DFT results

[GGA-PBEsol] Pb3Sn3SeS5 (Cm), +0.75% biaxial strain in the (100) plane (remark: without LO-TO splitting): highest optical phonon frequency at Γ = 223 1/cm
[r²SCAN+rVV10] ScGe2GaSe5 (P3m1): lowest zone-center optical phonon frequency (negative if imaginary) = -28.77 1/cm
[HSE] BaAu2SnS4 (I222): cell volume per atom = 27 A^3/atom
[optB86b-vdW] Rb3AuC4N4 (R3c), on the lattice of K3AuC4N4: calculated energy band gap = 4.3 eV
[optB88-vdW] B1 YN, +3% uniaxial strain along [001], other dimensions held (remark: without LO-TO splitting): highest optical phonon frequency at Γ = 210 1/cm
[r²SCAN] In3AlBi4 (R3m), on the lattice of In3AlSb4: electronic DOS in a window of about ±0.2 eV centered on the Fermi energy = 0.031 states/eV per atom
[GGA-PBEsol] ZnSiO3 (R3c) (remark: without LO-TO splitting): highest optical phonon frequency at Γ = 812 1/cm
[MS-B86bl] ScCo3Al4 (Im-3m): calculated energy band gap = 0.0 eV
[MS-B86bl] YScSi2 (Amm2): E_form = -0.8 eV/atom
[GGA-PBEsol] Ba2SrO3 (Immm): E_form = -2.7 eV/atom
[HSE] MgTi2O5 (Cmcm), on the lattice of MgCr2O5: calculated smallest direct gap = 4.534 eV; vs observed: unstrained MgTi2O5 (pseudobrookite, Cmcm): band gap 3.4 eV
[mBEEF] ScNiCuAl (F-43m): electronic DOS in a window of about ±0.2 eV centered on the Fermi energy = 0.553 states/eV per atom, avg. Fermi velocity vF = 4.995 10⁵ m/s